Q: What does PBEsol ΔSCF on r2SCAN geometries give for a Hf atom (bonded to 1 N at 2.01 Å and 6 O at 2.10 to 2.38 Å; bonded to the added N; 2.9 Å into the orthorhombic Hf0.5Zr0.5O2 from the electrode's outer plane that the polarization points towards) at N on O's site (4.0 Å into the orthorhombic Hf0.5Zr0.5O2 from the electrode's outer plane that the polarization points towards) in a stack of TiN(111)/orthorhombic Hf0.5Zr0.5O2/TiN(111) stack with 5.6 additional O atoms per nm² (remark: atoms' shifts narrowly missed their lab check; one small model of the interface; the oxide has a head-to-head domain wall; without the defect, a final state screened by an electron from the metal, up to 1 eV under the poorly screened one; a final state screened by an electron from the metal, up to 1 eV under the poorly screened one; the frozen core made Hf's shifts 21% too large in test molecules)?
A: The core-level Hf 4f binding-energy shift (relative to the same atom without the defect) is -0.13 eV, the initial-state part of the Hf 4f shift (relative to the same atom without the defect) is -0.31 eV and the final-state (screening) part of the Hf 4f shift (relative to the same atom without the defect) is 0.18 eV.

Q: What does r2SCAN ΔSCF give for In on Hf's site next to S on O's site in monoclinic HfO2 in P21/c (charge +3, on the O site with 4 Hf at 2.14 to 2.25 Å, atom: Hf with 6 O at 1.97 to 2.34 Å and 1 S at 2.67 Å, 2.4 Å from the defect) (remark: such values missed their lab check, which had only other elements; the frozen core may make Hf's shifts 10 to 20% too large)?
A: The core-level Hf 4f binding-energy shift (relative to the perfect crystal) is 0.39 eV, the initial-state part of the Hf 4f shift (relative to the perfect crystal) is 0.48 eV and the final-state (screening) part of the Hf 4f shift (relative to the perfect crystal) is -0.09 eV.

Q: What does PBEsol ΔSCF on HSE06 geometries give for a Hf atom (bonded to 5 O at 1.96 to 2.32 Å and 1 Zr at 3.63 Å; 2.1 Å from the defect's centre; 0.9 Å into the amorphous Hf0.5Zr0.5O2 from the interface) at an O vacancy (charge 0; 2.7 Å into the amorphous Hf0.5Zr0.5O2 from the interface) in a stack of bilayer of a-Hf0.5Zr0.5O2 on top of a-SiO2 (remark: atoms' shifts narrowly missed their lab check; one small model of the interface; the frozen core made Hf's shifts 21% too large in test molecules)?
A: The core-level Hf 4f binding-energy shift (relative to the mean line inside the amorphous Hf0.5Zr0.5O2 without the defect) is -0.70 eV, the initial-state part of the Hf 4f shift (relative to the mean line inside the amorphous Hf0.5Zr0.5O2 without the defect) is -0.43 eV and the final-state (screening) part of the Hf 4f shift (relative to the mean line inside the amorphous Hf0.5Zr0.5O2 without the defect) is -0.27 eV.

Q: What does r2SCAN ΔSCF give for C on N's site next to Hf on Al's site in wurtzite AlN in P63mc (charge 0, atom: Hf with 1 C at 2.03 Å and 4 N at 2.05 to 2.93 Å, part of the defect) (remark: such values missed their lab check, which had only other elements; the frozen core may make Hf's shifts 10 to 20% too large)?
A: The core-level Hf 4f binding-energy shift (relative to Hf on Al's site at charge +1) is -1.35 eV, the initial-state part of the Hf 4f shift (relative to Hf on Al's site at charge +1) is -1.23 eV and the final-state (screening) part of the Hf 4f shift (relative to Hf on Al's site at charge +1) is -0.12 eV.

Task: estimate the HSE06 ΔSCF result for a Hf atom (bonded to 8 O at 1.99 to 2.49 Å; 2.0 Å from the defect's centre; 5.3 Å into the amorphous HfO2 from the interface) at an O vacancy (charge +2; 3.7 Å into the amorphous HfO2 from the interface) in a stack of bilayer of a-HfO2 on top of a-InGaZnO4 (remark: atoms' shifts narrowly missed their lab check; one small model of the interface; includes a wider rearrangement of the stack; the frozen core made Hf's shifts 21% too large in test molecules).
Answer: core-level Hf 4f binding-energy shift (relative to the mean line inside the amorphous HfO2 without the defect) 0.47 eV

Q: What does r2SCAN ΔSCF on HSE06 geometries give for a Hf atom (bonded to 5 O at 1.98 to 2.29 Å; 2.1 Å from the defect's centre; 1.2 Å into the amorphous HfO2 from the SiO2/HfO2 interface nearest the channel's upper face) at an O vacancy (charge 0; 2.7 Å into the amorphous HfO2 from the SiO2/HfO2 interface nearest the channel's upper face) in a stack of HfO2/SiO2 (IL)/Si(001) (remark: atoms' shifts narrowly missed their lab check; one small model of the interface; without the defect, a final state kept from drawing electrons into an empty level; a final state kept from drawing electrons into an empty level; the frozen core made Hf's shifts 21% too large in test molecules)?
A: The core-level Hf 4f binding-energy shift (relative to the same atom without the defect) is -0.66 eV.

Task: estimate the LAK ΔSCF on r2SCAN geometries result for a Hf atom (bonded to 4 O at 1.96 to 2.47 Å, 1 Cl at 2.95 Å, 1 Al at 2.99 Å and 1 Ti at 3.24 Å; bonded to the added Cl; 2.6 Å into the monoclinic HfO2(001) from the electrode's outer plane) at Cl on O's site (2.2 Å into the monoclinic HfO2(001) from the electrode's outer plane) in a stack of monoclinic-phase HfO2(001) capacitor with Ti3AlC(001) electrodes (remark: atoms' shifts narrowly missed their lab check; one small model of the interface; the stack's own moments are left out; without the defect, a final state screened by an electron from the metal, up to 1 eV under the poorly screened one; a final state screened by an electron from the metal, up to 1 eV under the poorly screened one; the frozen core made Hf's shifts 21% too large in test molecules).
Answer: core-level Hf 4f binding-energy shift (relative to the same atom without the defect) -0.16 eV

Q: What does PBEsol ΔSCF on r2SCAN geometries give for a Hf atom (bonded to 1 N at 2.03 Å and 5 O at 2.11 to 2.21 Å; bonded to the added N; 3.2 Å into the monoclinic HfO2(010) from the electrode's outer plane) at N on O's site (4.5 Å into the monoclinic HfO2(010) from the electrode's outer plane) in a stack of Mo(110)/m-HfO2(010)/Mo(110) stack with 5.6 extra O atoms per nm² (remark: atoms' shifts narrowly missed their lab check; one small model of the interface; the shift's zero is unsure by a few tenths of an eV; the frozen core made Hf's shifts 21% too large in test molecules)?
A: The core-level Hf 4f binding-energy shift (relative to the mean line 3 to 5.5 Å from the metal in the monoclinic HfO2(010) without the defect) is -0.68 eV, the initial-state part of the Hf 4f shift (relative to the mean line 3 to 5.5 Å from the metal in the monoclinic HfO2(010) without the defect) is -0.52 eV and the final-state (screening) part of the Hf 4f shift (relative to the mean line 3 to 5.5 Å from the metal in the monoclinic HfO2(010) without the defect) is -0.16 eV.

Task: estimate the r2SCAN ΔSCF on HSE06 geometries result for a Hf atom (bonded to 7 O at 2.00 to 2.44 Å; 3.0 Å from the defect's centre; 3.1 Å into the amorphous HfO2 from the interface) at an O vacancy (charge +2; 1.1 Å into the amorphous HfO2 from the interface) in a stack of bilayer of a-HfO2 on top of a-InGa3Zn2O8 (remark: atoms' shifts narrowly missed their lab check; one small model of the interface; includes a wider rearrangement of the stack; the frozen core made Hf's shifts 21% too large in test molecules).
Answer: core-level Hf 4f binding-energy shift (relative to the same atom without the defect) 0.51 eV

Task: estimate the PBEsol ΔSCF on HSE06 geometries result for a Hf atom (bonded to 6 O at 1.91 to 2.41 Å; 4.2 Å from the defect's centre; 4.1 Å into the amorphous HfO2 from the interface) at an O vacancy with added H (charge +3; 5.1 Å into the amorphous HfO2 from the interface) in a stack of bilayer of a-HfO2 on top of a-InGaZn4O7 (remark: atoms' shifts narrowly missed their lab check; one small model of the interface; includes a wider rearrangement of the stack; atoms move off their sites; the passivant doesn't stay bonded at the defect; the defect has rebonded away from its first site; the frozen core made Hf's shifts 21% too large in test molecules).
Answer: core-level Hf 4f binding-energy shift (relative to the mean line inside the amorphous HfO2 without the defect) 0.33 eV, initial-state part of the Hf 4f shift (relative to the mean line inside the amorphous HfO2 without the defect) 0.31 eV and final-state (screening) part of the Hf 4f shift (relative to the mean line inside the amorphous HfO2 without the defect) 0.02 eV